crystal, space group, case, theory, result
mitrofanovite Pt3Te4, R-3m, -, optB86b-vdW, ΔHf -0.35 eV/atom
NbDyB4, P6/mmm, (11-24) facet, PBEsol, vacuum work function 3.67 eV
Be4Hf3LuGe4, P-6m2, -, r2SCAN, electrical resistivity of a square nanowire 8 nm wide at 300 K (r2SCAN) 36.8 μΩ·cm
Se5S, C2/c, -, r2SCAN+rVV10, modulus of elasticity in shear 9 GPa; Young's modulus (Y) 23 GPa
PtGeS, Pca21, -, r2SCAN+D4, total magnetic moment per atom 0.00 Bohr magnetons per atom
HgCuAgSiTe4, I-4, "temperature: 600, bands: hse06, carriers: holes, doping: 19", phonons at Γ and the response to a field (r2SCAN), static dielectric constant used in AMSET 16.1; effective energy of the polar optical phonons 10 meV
WYRaRbO6, F-43m, "temperature: 300, mass of: Ra, mass: 137.3", "Boltzmann equation in r2SCAN, with Ra's mass set to 137.3", "κl,avg (300 K, BTE, r2SCAN, mass of one element modified) 6.35 W/(m·K); maximum directional κL at 300 K from the r2SCAN phonon Boltzmann transport equation with one element's mass modified 6.35 W/(m·K); smallest principal component of the lattice thermal conductivity tensor at 300 K from the Boltzmann transport equation with r²SCAN and a modified mass for one element 6.35 W/(m·K); ratio of κph along the most conductive direction to that along the least conductive at 300 K with one element assigned a different mass (Boltzmann transport, r²SCAN meta-GGA) 1.00; isotopically pure average lattice thermal conductivity at 300 K (r2SCAN, BTE, one element's mass changed) 6.39 W/(m·K); mean phonon Γ/ω at 300 K (r2SCAN BTE, atomic mass of one species altered) 1.72 %"
Ca5Sb2Te2, Cmce, -, r2SCAN's bands fitted to HSE06's (with spin-orbit coupling), "HSE06 band gap of the underlying bands, including spin–orbit coupling 1.06 eV"